Relaxed structures from a DFT study of Mo on Si's site at the Si core of the 90° Shockley partial in SiC (F-43m)

They can include metastable forms and reference structures, such as a clean host or a free molecule. Learned potentials proposed many of the starting structures, and made any amorphous part.

The defect in the dipole's cell (C288MoSi287, charge +3, net moment 1 μB), relaxed in r2SCAN:
576
Lattice="15.0888 -15.1411 0.0158 16.9147 15.1411 -0.0209 0 0 12.3218" pbc="T T T"
Si 17.447 -12.276 0.014
C 12.054 -10.418 0.011
Si 13.835 -9.781 0.01
C 8.444 -7.888 0.017
C 13.824 -7.884 0.006
Si 15.609 -7.255 0.005
C 15.646 -5.363 0.003
C 20.928 -5.379 0.005
Si 22.702 -4.783 0.021
Si 6.607 -4.747 0.012
C 22.754 -2.9 0.022
C 27.846 -2.917 0.007
C 6.476 -2.813 0.007
Si 2.861 -2.193 0.014
C 2.616 -0.306 0.035
C 14.292 -0.314 -0.002
Si 0.799 0.326 0.005
Si 5.976 0.427 0.026
C 16.277 2.213 -0.005
C 27.268 2.155 0.005
Si 29.042 2.825 -0.006
Si 12.829 2.905 -0.002
C 18.153 4.735 -0.001
C 23.548 4.679 0.028
C 12.865 4.764 0.004
Si 25.351 5.317 0.005
Si 14.632 5.381 0.001
Si 19.951 5.352 0.004
C 9.34 7.243 -0.003
C 14.636 7.255 0.005
C 19.968 7.255 0.002
Si 11.105 7.856 0.018
Si 16.401 7.888 -0.001
Si 21.755 7.874 0.007
C 11.082 9.715 0.046
C 16.364 9.775 -0.004
C 21.733 9.792 -0.003
Si 12.828 10.356 0.005
Si 18.125 10.407 -0.007
C 18.03 12.298 -0.014
Si 14.469 12.907 -0.017
Si 10.919 0.505 0.125
Si 23.544 2.75 0.064
Si 24.525 -2.324 0.169
C 25.058 -0.501 0.606
Si 8.816 0.516 1.202
C 26.591 -0.495 1.316
C 13.052 -12.936 1.548
C 14.738 -10.406 1.55
C 20.027 -10.357 1.534
Si 16.502 -9.768 1.549
C 11.132 -7.892 1.548
C 16.491 -7.882 1.545
C 21.776 -7.878 1.538
Si 12.933 -7.262 1.548
Si 23.546 -7.287 1.549
Si 18.261 -7.246 1.544
C 12.969 -5.355 1.546
C 18.293 -5.366 1.542
Si 9.375 -4.718 1.52
Si 14.78 -4.733 1.545
Si 20.069 -4.75 1.544
C 20.151 -2.868 1.538
C 9.458 -2.751 1.499
C 14.885 -2.837 1.545
Si 16.708 -2.203 1.537
Si 11.405 -2.148 1.538
C 22.171 -0.382 1.487
C 16.936 -0.317 1.522
Si 13.511 0.338 1.55
Si 18.767 0.313 1.495
Si 30.17 0.311 1.513
C 3.255 2.235 1.536
C 13.646 2.221 1.537
C 18.96 2.2 1.526
C 8.441 2.321 1.469
Si 20.797 2.802 1.532
Si 4.965 2.927 1.528
Si 15.431 2.855 1.537
Si 10.204 2.956 1.524
C 15.495 4.738 1.54
C 20.846 4.709 1.542
C 26.244 4.662 1.54
C 10.216 4.795 1.537
Si 6.692 5.414 1.51
Si 11.991 5.386 1.543
Si 17.277 5.37 1.539
C 22.667 7.249 1.55
C 17.291 7.26 1.54
Si 13.749 7.875 1.546
Si 19.07 7.889 1.541
C 13.715 9.749 1.548
C 19.043 9.788 1.535
Si 15.462 10.395 1.536
Si 20.816 10.425 1.54
C 15.372 12.28 1.524
Si 17.105 12.93 1.525
C 16.892 14.822 1.522
Si 14.809 -12.294 1.552
Si 11.131 -9.815 1.553
Si 7.544 -7.256 1.562
C 23.543 -5.444 1.558
C 7.554 -5.305 1.551
Si 25.293 -4.836 1.624
C 3.817 -2.813 1.56
Si 21.927 -2.272 1.552
Si 26.966 -2.33 1.555
Si 5.57 -2.13 1.605
C 11.749 -0.297 1.58
C 5.335 -0.249 1.617
Si 3.456 0.357 1.569
Si 26.268 2.72 1.552
Si 22.653 5.319 1.568
C 11.988 7.243 1.555
C 25.264 -2.995 1.714
C 24.384 2.105 1.656
Si 23.921 0.23 1.868
C 9.098 -0.28 2.913
C 29.28 -0.337 3.012
Si 21.343 0.268 3.017
Si 27.4 0.262 2.963
Si 7.568 2.965 3.02
C 7.578 4.807 3.043
C 15.714 -12.925 3.092
Si 17.455 -12.278 3.097
C 12.051 -10.425 3.09
C 17.394 -10.399 3.089
Si 13.833 -9.785 3.088
Si 19.143 -9.749 3.084
C 8.443 -7.889 3.098
C 13.824 -7.888 3.086
C 19.131 -7.883 3.084
Si 10.239 -7.253 3.087
Si 15.609 -7.257 3.085
Si 20.895 -7.267 3.08
C 15.647 -5.365 3.083
C 20.904 -5.414 3.084
C 10.264 -5.313 3.079
Si 22.671 -4.843 3.091
Si 6.648 -4.652 3.098
Si 12.093 -4.717 3.087
Si 17.436 -4.734 3.082
C 22.677 -3.019 3.088
C 27.849 -2.904 3.102
C 12.182 -2.813 3.102
C 17.537 -2.846 3.079
C 6.649 -2.666 3.092
Si 2.857 -2.197 3.099
Si 14.047 -2.194 3.091
Si 19.331 -2.222 3.076
Si 8.592 -2.104 3.056
C 2.633 -0.305 3.097
C 14.295 -0.31 3.101
C 19.545 -0.334 3.054
Si 0.817 0.327 3.076
Si 16.115 0.328 3.08
Si 10.878 0.358 3.086
C 11.014 2.238 3.057
C 16.283 2.213 3.075
C 21.658 2.156 3.095
C 27.243 2.161 3.065
C 5.819 2.356 3.07
Si 18.091 2.843 3.071
Si 29.03 2.815 3.061
Si 12.795 2.863 3.071
C 12.845 4.736 3.081
C 18.159 4.736 3.077
C 23.545 4.679 3.129
Si 25.352 5.315 3.088
Si 9.341 5.409 3.072
Si 14.621 5.367 3.079
Si 19.957 5.356 3.082
C 14.629 7.245 3.084
C 9.338 7.255 3.081
C 19.978 7.265 3.079
Si 11.108 7.851 3.101
Si 16.397 7.883 3.08
Si 21.77 7.897 3.086
C 11.092 9.7 3.128
C 16.361 9.77 3.076
C 21.765 9.83 3.076
Si 12.828 10.359 3.094
Si 18.122 10.405 3.075
C 18.026 12.296 3.066
Si 14.464 12.916 3.056
Si 6.009 0.516 3.215
Si 23.533 2.751 3.186
Si 24.358 -2.348 3.266
C 23.844 -0.514 3.731
Si 8.113 0.532 4.252
C 22.305 -0.502 4.403
C 26.734 -0.382 4.548
C 13.038 -12.94 4.623
Si 14.803 -12.3 4.63
C 14.734 -10.41 4.63
C 20.029 -10.358 4.632
Si 11.149 -9.791 4.631
Si 16.5 -9.771 4.629
C 11.142 -7.878 4.625
C 16.488 -7.886 4.626
C 21.778 -7.877 4.621
Si 12.938 -7.256 4.626
Si 18.258 -7.25 4.623
Si 23.548 -7.278 4.637
Si 7.542 -7.245 4.638
C 12.974 -5.355 4.622
C 18.288 -5.374 4.623
C 23.545 -5.428 4.644
C 7.551 -5.303 4.633
Si 20.063 -4.764 4.622
Si 9.365 -4.682 4.628
Si 14.782 -4.734 4.623
C 20.137 -2.892 4.619
C 3.812 -2.829 4.625
C 14.89 -2.842 4.624
C 9.409 -2.745 4.626
Si 21.91 -2.328 4.61
Si 26.96 -2.273 4.632
Si 11.306 -2.17 4.649
Si 16.708 -2.204 4.62
Si 5.573 -2.149 4.637
C 16.934 -0.318 4.618
Si 13.463 0.347 4.636
Si 18.746 0.317 4.601
Si 30.149 0.308 4.571
C 3.256 2.233 4.625
C 13.631 2.222 4.617
C 18.947 2.205 4.615
C 8.435 2.329 4.551
Si 20.777 2.818 4.62
Si 26.339 2.801 4.637
Si 4.971 2.923 4.622
Si 10.189 2.917 4.585
Si 15.429 2.853 4.614
C 15.491 4.736 4.619
C 20.839 4.72 4.626
C 26.279 4.708 4.622
C 10.214 4.77 4.607
Si 22.647 5.334 4.649
Si 6.695 5.412 4.595
Si 11.985 5.378 4.621
Si 17.277 5.367 4.618
C 11.987 7.236 4.637
C 17.29 7.256 4.619
C 22.665 7.258 4.63
Si 13.749 7.869 4.625
Si 19.07 7.885 4.62
C 13.717 9.741 4.627
C 19.039 9.781 4.614
Si 15.462 10.396 4.615
Si 20.813 10.418 4.616
C 15.37 12.285 4.602
Si 17.106 12.931 4.604
C 16.891 14.824 4.586
Si 25.302 -4.824 4.683
C 25.279 -2.975 4.739
C 5.192 -0.281 4.691
C 11.579 -0.28 4.678
Si 3.421 0.347 4.654
C 24.557 2.14 4.741
Si 24.988 0.256 4.954
C 7.887 -0.282 5.984
Si 21.516 0.259 6.046
Si 8.331 -2.157 6.099
C 19.633 -0.338 6.101
C 29.362 -0.341 6.127
Si 27.566 0.261 6.081
C 21.69 2.157 6.137
C 5.875 2.265 6.149
C 11.048 2.334 6.149
Si 7.582 2.953 6.099
C 7.579 4.795 6.13
Si 9.344 5.396 6.146
C 18.032 12.299 6.146
Si 14.469 12.906 6.143
C 15.709 -12.926 6.172
Si 17.451 -12.277 6.174
C 12.054 -10.418 6.172
C 17.394 -10.395 6.169
Si 13.835 -9.781 6.171
Si 19.143 -9.735 6.164
C 8.443 -7.884 6.178
C 13.824 -7.885 6.167
C 19.137 -7.867 6.164
Si 10.241 -7.253 6.165
Si 15.609 -7.255 6.166
Si 20.906 -7.248 6.162
C 15.647 -5.364 6.165
C 20.929 -5.38 6.166
C 10.273 -5.333 6.153
Si 22.702 -4.784 6.182
Si 6.6 -4.703 6.171
Si 12.095 -4.727 6.161
Si 17.437 -4.733 6.163
C 22.755 -2.901 6.183
C 27.846 -2.918 6.168
C 6.534 -2.798 6.166
C 12.194 -2.827 6.16
C 17.542 -2.844 6.159
Si 2.87 -2.196 6.173
Si 14.042 -2.203 6.161
Si 19.343 -2.22 6.151
C 2.623 -0.307 6.193
C 14.282 -0.315 6.162
Si 0.805 0.325 6.165
Si 16.099 0.326 6.151
Si 6.049 0.389 6.19
Si 10.973 0.51 6.239
C 16.273 2.212 6.156
C 27.268 2.155 6.166
Si 18.083 2.844 6.153
Si 23.544 2.752 6.226
Si 29.041 2.825 6.155
Si 12.828 2.904 6.155
C 18.152 4.734 6.16
C 23.549 4.68 6.189
C 12.859 4.76 6.163
Si 25.35 5.322 6.165
Si 14.63 5.379 6.161
Si 19.951 5.353 6.165
C 9.341 7.243 6.157
C 14.634 7.253 6.165
C 19.967 7.254 6.163
Si 11.106 7.856 6.179
Si 16.4 7.887 6.16
Si 21.755 7.882 6.167
C 11.083 9.714 6.207
C 16.364 9.774 6.156
C 21.734 9.792 6.158
Si 12.828 10.356 6.166
Si 18.126 10.407 6.154
Si 24.525 -2.324 6.33
C 25.058 -0.501 6.767
Si 8.746 0.531 7.395
C 26.591 -0.495 7.477
C 9.41 -2.745 7.609
C 22.172 -0.382 7.648
C 8.441 2.324 7.636
C 13.052 -12.937 7.708
Si 14.809 -12.294 7.711
C 14.738 -10.406 7.71
C 20.03 -10.362 7.694
Si 11.131 -9.814 7.713
Si 16.502 -9.768 7.708
C 11.132 -7.891 7.707
C 16.491 -7.883 7.706
C 21.776 -7.879 7.699
Si 12.933 -7.262 7.708
Si 23.547 -7.288 7.71
Si 7.542 -7.245 7.719
Si 18.261 -7.246 7.704
C 12.968 -5.356 7.706
C 18.293 -5.367 7.703
C 23.543 -5.445 7.719
C 7.55 -5.3 7.709
Si 20.07 -4.751 7.705
Si 9.365 -4.683 7.668
Si 14.779 -4.734 7.704
C 20.152 -2.868 7.699
C 3.827 -2.812 7.717
C 14.884 -2.839 7.703
Si 21.928 -2.272 7.713
Si 26.966 -2.33 7.715
Si 11.33 -2.172 7.678
Si 16.706 -2.205 7.697
Si 5.602 -2.148 7.72
C 11.693 -0.297 7.734
C 16.933 -0.318 7.684
Si 13.496 0.345 7.705
Si 18.766 0.312 7.656
Si 30.17 0.311 7.672
Si 3.465 0.354 7.722
C 3.261 2.233 7.697
C 13.636 2.223 7.697
C 18.959 2.2 7.687
Si 26.268 2.72 7.712
Si 20.797 2.803 7.693
Si 4.973 2.918 7.678
Si 15.429 2.856 7.698
Si 10.202 2.955 7.694
C 15.492 4.737 7.701
C 20.846 4.709 7.703
C 26.244 4.662 7.699
C 10.216 4.792 7.698
Si 22.653 5.322 7.728
Si 6.693 5.413 7.669
Si 11.99 5.386 7.705
Si 17.276 5.369 7.7
C 11.988 7.242 7.716
C 17.29 7.259 7.701
C 22.667 7.251 7.71
Si 13.748 7.874 7.707
Si 19.07 7.889 7.7
C 13.714 9.748 7.709
C 19.042 9.788 7.697
Si 15.462 10.394 7.697
Si 20.817 10.426 7.695
C 15.371 12.28 7.685
Si 17.105 12.93 7.683
C 16.89 14.821 7.679
Si 25.293 -4.836 7.785
C 5.347 -0.256 7.773
C 24.384 2.105 7.817
C 25.264 -2.996 7.875
Si 23.921 0.23 8.029
C 9.082 -0.28 9.072
Si 27.4 0.262 9.123
C 12.051 -10.425 9.25
C 17.393 -10.399 9.248
Si 13.833 -9.785 9.248
Si 19.143 -9.749 9.241
C 13.824 -7.888 9.247
C 19.131 -7.883 9.243
Si 10.239 -7.254 9.243
Si 15.609 -7.257 9.245
Si 20.895 -7.267 9.241
C 15.647 -5.366 9.243
C 20.905 -5.414 9.245
C 10.262 -5.312 9.227
Si 6.646 -4.655 9.25
Si 12.092 -4.717 9.243
Si 17.436 -4.734 9.242
C 22.677 -3.019 9.249
C 12.176 -2.809 9.241
C 17.538 -2.847 9.238
Si 2.855 -2.197 9.242
Si 14.042 -2.195 9.242
Si 19.331 -2.223 9.236
Si 8.577 -2.107 9.152
C 2.627 -0.306 9.248
C 19.545 -0.335 9.214
C 29.28 -0.337 9.172
Si 0.813 0.327 9.232
Si 16.106 0.329 9.236
Si 21.343 0.268 9.178
C 11.011 2.239 9.225
C 16.28 2.213 9.235
C 27.243 2.161 9.225
C 5.822 2.357 9.235
Si 18.089 2.842 9.231
Si 29.03 2.814 9.221
Si 12.794 2.864 9.238
Si 7.569 2.973 9.186
C 12.844 4.736 9.243
C 18.157 4.735 9.237
C 7.579 4.809 9.208
Si 25.351 5.315 9.246
Si 9.344 5.409 9.236
Si 14.621 5.367 9.242
Si 19.956 5.355 9.242
C 14.629 7.245 9.245
C 9.339 7.254 9.242
C 19.977 7.264 9.24
Si 16.396 7.883 9.241
Si 21.769 7.896 9.245
C 16.361 9.77 9.237
C 21.763 9.829 9.237
Si 18.122 10.404 9.234
C 18.024 12.295 9.225
Si 14.464 12.916 9.217
C 15.713 -12.925 9.25
Si 17.454 -12.278 9.253
C 8.443 -7.89 9.256
Si 22.671 -4.843 9.252
C 27.849 -2.904 9.263
C 6.645 -2.666 9.253
C 14.272 -0.309 9.258
Si 10.863 0.364 9.262
C 21.658 2.156 9.256
Si 23.533 2.751 9.346
C 23.545 4.678 9.289
Si 11.109 7.851 9.262
C 11.092 9.699 9.289
Si 12.827 10.359 9.255
Si 24.359 -2.348 9.427
Si 5.974 0.516 9.367
C 23.845 -0.514 9.892
Si 8.091 0.545 10.387
C 22.305 -0.502 10.564
C 9.445 -2.752 10.729
C 26.735 -0.382 10.709
Si 30.148 0.308 10.731
C 8.438 2.325 10.72
C 16.891 14.824 10.746
C 13.037 -12.94 10.784
Si 14.802 -12.299 10.789
C 14.733 -10.409 10.79
C 20.026 -10.354 10.791
Si 11.15 -9.792 10.791
Si 16.499 -9.771 10.789
C 11.142 -7.879 10.784
C 16.488 -7.886 10.787
C 21.778 -7.876 10.783
Si 7.542 -7.26 10.796
Si 12.939 -7.256 10.785
Si 18.258 -7.25 10.783
Si 23.547 -7.278 10.798
C 12.973 -5.354 10.781
C 18.288 -5.374 10.783
C 23.545 -5.428 10.805
C 7.551 -5.312 10.791
Si 20.063 -4.764 10.783
Si 25.302 -4.825 10.844
Si 9.369 -4.728 10.779
Si 14.783 -4.733 10.782
C 20.137 -2.892 10.78
C 3.798 -2.832 10.784
C 14.889 -2.841 10.778
Si 21.91 -2.328 10.771
Si 26.96 -2.273 10.793
Si 16.708 -2.204 10.777
Si 5.535 -2.132 10.756
Si 11.365 -2.15 10.797
C 5.162 -0.275 10.842
C 11.573 -0.27 10.85
C 16.93 -0.318 10.774
Si 3.395 0.347 10.808
Si 13.449 0.35 10.805
Si 18.744 0.317 10.759
C 3.249 2.234 10.784
C 13.634 2.223 10.779
C 18.946 2.205 10.775
Si 20.776 2.817 10.78
Si 26.339 2.8 10.798
Si 4.96 2.932 10.781
Si 10.199 2.916 10.763
Si 15.428 2.852 10.776
C 15.492 4.736 10.78
C 20.838 4.719 10.787
C 26.279 4.707 10.782
C 10.214 4.77 10.77
Si 22.646 5.33 10.809
Si 6.693 5.414 10.759
Si 11.986 5.377 10.787
Si 17.276 5.366 10.779
C 11.987 7.236 10.798
C 17.29 7.256 10.78
C 22.663 7.255 10.791
Si 13.749 7.87 10.787
Si 19.069 7.883 10.78
C 13.717 9.741 10.788
C 19.039 9.781 10.775
Si 15.461 10.396 10.776
Si 20.81 10.415 10.772
C 15.37 12.285 10.763
Si 17.105 12.931 10.763
C 25.279 -2.975 10.9
C 24.557 2.139 10.902
Si 24.989 0.255 11.115
C 7.766 -0.232 12.126
Si 21.516 0.259 12.207
Si 27.566 0.26 12.243
C 15.706 -12.925 12.332
C 17.393 -10.394 12.33
Si 19.141 -9.732 12.326
C 19.136 -7.865 12.325
Si 10.245 -7.264 12.326
Si 20.905 -7.247 12.323
C 10.277 -5.335 12.313
Si 12.103 -4.727 12.322
Si 17.437 -4.732 12.323
C 12.207 -2.828 12.319
C 17.54 -2.843 12.319
Si 14.059 -2.197 12.32
Si 19.342 -2.22 12.312
Mo 8.332 -2.105 12.258
C 19.631 -0.337 12.26
C 29.363 -0.34 12.288
Si 16.101 0.328 12.309
C 21.689 2.157 12.297
C 5.855 2.284 12.31
C 11.067 2.343 12.314
Si 18.084 2.845 12.314
Si 7.578 2.95 12.269
C 7.576 4.793 12.291
Si 9.343 5.396 12.309
